With GGA-PBEsol, we obtain for a sheet of Mo2SSe3 (+1.5% biaxial strain in its plane) a conduction-band effective mass of 0.48 m0.
Calculations on monoclinic SnMg₂SiN₄ in C2, #5 (+1.2% isotropic strain within the (001) plane) with r²SCAN yield a conduction-band effective mass of 0.27 m0.
With GGA-PBE, we obtain for trigonal GaInScN₃ in P3m1, #156 (-0.8% isotropic strain within the (10-10) plane) a conduction-band effective mass of 0.17 m0.
Calculations on orthorhombic Mo₃WS₈ in Imm2, #44 (+1% isotropic strain within the (010) plane) with r²SCAN+rVV10 (remark: doubtful) yield a conduction-band effective mass of 0.60 m0.
Calculations on tetragonal WSrO₄ (-4.5% biaxial strain parallel to (001), zero out-of-plane strain) with GGA-PBEsol (remark: doubtful) yield a conduction-band effective mass of 3.26 m0.
With DFT-LDA, we obtain for monoclinic Mo₄Se₃S₅ in Cm, #8 (-1.2% isotropic strain within the (100) plane) (remark: doubtful) a conduction-band effective mass of 0.56 m0.
Calculations on monoclinic ScCdS₂Cl in P2/m, #10 with r²SCAN yield a conduction-band effective mass of 0.70 m0.
With GGA-PBEsol, we obtain for cubic BiAgCs₂Br₆ in Fm-3m, #225 (uniaxial strain ∥ [111]: -0.75%) (remark: doubtful) a conduction-band effective mass of 0.28 m0.
Calculations on calcite-type SrCO₃ (uniaxial strain ∥ [1-100]: +3%) with GGA-PBEsol yield a conduction-band effective mass of 0.69 m0.
With GGA-PBE, we obtain for a sheet of H4MgCdO4 (+2% biaxial strain in its plane) a conduction-band effective mass of 0.49 m0.
Calculations on SrBiO3 in P21/c (+1.5% biaxial strain in the (001) plane) with GGA-PBEsol yield a conduction-band effective mass of 0.38 m0.
With GGA-PBE, we obtain for Al2PSb in R3m (-2% uniaxial strain along [0001]) a conduction-band effective mass of 0.16 m0.
Calculations on monoclinic Ge₃Si₁₃ in Cm, #8 (uniaxial strain ∥ [100]: +1%) with AM05 (remark: doubtful) yield a conduction-band effective mass of 0.30 m0.
Calculations on ScNbO4 in Cmmm (+1.2% shear strain between [100] and [001]) with r²SCAN yield a conduction-band effective mass of 0.87 m0.
With r²SCAN, we obtain for orthorhombic ZrHfSrBaO₆ in Pmmm, #47 (uniaxial strain ∥ [001]: +1%) a conduction-band effective mass of 0.51 m0.
With GGA-PBE, we obtain for BaSrTiSnO6 in F-43m a conduction-band effective mass of 0.45 m0.
With DFT-LDA, we obtain for hexagonal AlBiSc₂O₆ in P-6m2, #187 (under 16 GPa) a conduction-band effective mass of 0.79 m0.
With SCAN, we obtain for zinc-blende AlAs in F-43m a conduction-band effective mass of 0.31 m0. Measurements on it find an electron mass of 0.71 m_e (low temperature).
Calculations on a two-dimensional (2D) nanosheet of MoSe₂ (in-plane uniaxial ε = -1.2%, ⊥ shortest lattice translation) with GGA-PBEsol (remark: doubtful) yield a conduction-band effective mass of 0.67 m0.
With GGA-PBE, we obtain for a sheet of BiSb5Te9 (+2% uniaxial strain in its plane, at right angles to a shortest lattice vector, other dimensions held) a conduction-band effective mass of 0.09 m0.
With DFT-LDA, we obtain for trigonal MoWSSe₃ in P3m1, #156 a conduction-band effective mass of 0.53 m0.
With PW91, we obtain for monoclinic Zn₂HgCdTe₄ in Cm, #8 a conduction-band effective mass of 0.04 m0.
Calculations on orthorhombic Pb₂SSe in Imma, #74 with DFT-LDA yield a conduction-band effective mass of 0.16 m0.
With GGA-PBE, we obtain for InGa2N3 in Cm (+2% biaxial strain in the (100) plane) a conduction-band effective mass of 0.07 m0.
With r²SCAN+D3(BJ), we obtain for ferroelectric NbLiO₃ (uniaxial strain ∥ [1-100]: -2%) (remark: doubtful) a conduction-band effective mass of 1.41 m0.
With DFT-LDA, we obtain for orthorhombic ZnCdSiO₄ in Imma, #74 a conduction-band effective mass of 0.26 m0.
With PBE+D3(BJ), we obtain for monoclinic ZnMgO₂ in Cm, #8 a conduction-band effective mass of 0.26 m0.
With r²SCAN, we obtain for orthorhombic Al₂GaN₃ in C222, #21 (under 2.5 GPa) (remark: doubtful) a conduction-band effective mass of 0.38 m0.
With DFT-LDA, we obtain for monoclinic AlB₅N₄P₂ in Cm, #8 a conduction-band effective mass of 0.97 m0.
With GGA-PBE, we obtain for orthorhombic Li₄Cl₃Br in Cmmm, #65 a conduction-band effective mass of 0.45 m0.
Calculations on Ge3Si3N8 in C2 with GLLB-SC yield a conduction-band effective mass of 0.36 m0.
With GGA-PBE, we obtain for a two-dimensional (2D) nanosheet of GeBiSbTe₄ (in-plane uniaxial ε = +1%, ⊥ shortest lattice translation) a conduction-band effective mass of 0.11 m0.